We ran r2SCAN on an In atom (with a share of the trapped electrons; neighbours O at 2.13, 2.19 and 2.40 Å; nearest metal In at 3.12 Å; 4.07 Å from the defect) at an O vacancy holding one H (charge -1; as H on metal; the missing O was bonded to 4 In; nearest metals In at 2.0 Å, In at 2.2 Å, In at 2.4 Å, In at 2.6 Å and Ga at 3.4 Å) in amorphous In-Ga oxide (In:Ga = 2:1) (remark: a learned potential made the glass; it may ionize in a larger cell; metals trap two of the electrons, and in HSE06 such forms are almost never as stable as charge +1; includes a lasting rearrangement of the glass) and found that its n_s(defect) − n_s(no defect) within the same atom's sphere is 0.35.

We ran r2SCAN on a Ga atom (with a share of the trapped electrons; neighbours O at 1.95, 2.01, 2.03 and 2.07 Å; nearest metal Ga at 2.54 Å; 1.68 Å from the defect) at an O vacancy (charge 0; the missing O was bonded to 2 Ga; nearest metals Ga at 1.7 Å, Ga at 1.7 Å, Zn at 2.7 Å, Ga at 2.9 Å and Zn at 3.1 Å) in amorphous multicomponent oxide with In, Ga and Zn cations in a mole ratio of 1:4:1 (remark: a learned potential made the glass) and found that its n_s(defect) − n_s(no defect) within the same atom's sphere is 0.10.

We ran r2SCAN on a Ga atom (with a share of the trapped electrons; neighbours O at 1.91, 1.92 and 1.93 Å; nearest metal Ga at 2.47 Å; 2.02 Å from the defect) at an O vacancy (charge 0; the missing O was bonded to 2 Ga and 1 Zn; nearest metals Ga at 0.9 Å, Ga at 2.0 Å, Zn at 2.2 Å, Zn at 2.9 Å and Ga at 3.2 Å) in amorphous multicomponent oxide with In, Ga and Zn cations in a mole ratio of 2:3:1 (remark: a learned potential made the glass; includes a lasting rearrangement of the glass) and found that its n_s(defect) − n_s(no defect) within the same atom's sphere is 0.10.

When a Zn atom (with a share of the trapped electrons; neighbours O at 1.95, 1.99 and 2.05 Å; nearest metal In at 2.54 Å; 4.71 Å from the defect) at interstitial H (charge -1; as a hydroxyl; nearest metals Zn at 2.3 Å, In at 2.6 Å, Ga at 2.8 Å, In at 2.9 Å and Zn at 3.0 Å) in amorphous multicomponent oxide with In, Ga and Zn cations in a mole ratio of 5:1:3 is calculated with r2SCAN (remark: a learned potential made the glass; it may ionize in a larger cell; metals trap two of the electrons, and in HSE06 such forms are almost never as stable as charge +1), the n_s(defect) − n_s(no defect) within the same atom's sphere is 0.07.

When an In atom (with a share of the trapped electrons; neighbours O at 2.07, 2.14 and 2.22 Å; nearest metal Zn at 2.58 Å; 1.84 Å from the defect) at an O vacancy (charge 0; the missing O was bonded to 3 In and 1 Zn; nearest metals Zn at 1.8 Å, In at 1.8 Å, In at 2.5 Å, In at 2.7 Å and Zn at 3.8 Å) in amorphous In-Zn oxide (In:Zn = 2:1) is calculated with r2SCAN (remark: a learned potential made the glass), the n_s(defect) − n_s(no defect) within the same atom's sphere is 0.15.

When a Ga atom (with a share of the trapped electrons; neighbours O at 1.92, 1.95, 2.00 and 2.01 Å; nearest metal Ga at 2.53 Å; 1.65 Å from the defect) at an O vacancy (charge 0; the missing O was bonded to 3 Ga; nearest metals Ga at 1.5 Å, Ga at 1.6 Å, Ga at 2.3 Å, Ga at 3.4 Å and Ga at 3.4 Å) in amorphous Ga-Zn mixed oxide with a molar Ga-to-Zn ratio of 5:1 is calculated with r2SCAN (remark: a learned potential made the glass), the n_s(defect) − n_s(no defect) within the same atom's sphere is 0.06.

We ran r2SCAN on an In atom (with a share of the trapped electrons; neighbours O at 2.08, 2.14 and 2.24 Å; nearest metal Zn at 2.46 Å; 3.08 Å from the defect) at an O vacancy holding one H (charge -1; as H on metal; the missing O was bonded to 3 Zn; nearest metals Zn at 1.7 Å, Zn at 1.7 Å, Zn at 2.8 Å, Zn at 3.1 Å and In at 3.1 Å) in amorphous In-Zn mixed oxide with a molar In-to-Zn ratio of 1:2 (remark: a learned potential made the glass; it may ionize in a larger cell; metals trap two of the electrons, and in HSE06 such forms are almost never as stable as charge +1; includes a lasting rearrangement of the glass) and found that its n_s(defect) − n_s(no defect) within the same atom's sphere is 0.19.

When a Ga atom (with a share of the trapped electrons; neighbours O at 1.88, 1.90 and 1.91 Å; nearest metal Ga at 2.56 Å; 1.63 Å from the defect) at an O vacancy with one H 2.8 Å away (charge -1; as H on metal; the missing O was bonded to 2 Ga and 2 Zn; the metals nearest to the vacant site are Ga at 1.5 Å, Ga at 1.6 Å, Zn at 2.5 Å, Zn at 2.8 Å and Ga at 3.6 Å) in a-InGaZnO₄ (low density, 5.24 g/cc) is calculated with r2SCAN (remark: a learned potential made the glass; metals trap two of the electrons, and in HSE06 such forms are almost never as stable as charge +1), the n_s(defect) − n_s(no defect) within the same atom's sphere is 0.07.

We ran r2SCAN on a Zn atom (with a share of the trapped electrons; neighbours O at 1.90, 2.03 and 2.15 Å; nearest metal Ga at 2.41 Å; 1.73 Å from the defect) at an O vacancy (charge 0; the missing O was bonded to 2 In, 1 Ga and 1 Zn; nearest metals Zn at 1.7 Å, Ga at 2.0 Å, In at 2.4 Å, In at 2.6 Å and Ga at 3.2 Å) in amorphous multicomponent oxide with In, Ga and Zn cations in a mole ratio of 4:1:1 (remark: a learned potential made the glass) and found that its n_s(defect) − n_s(no defect) within the same atom's sphere is 0.06.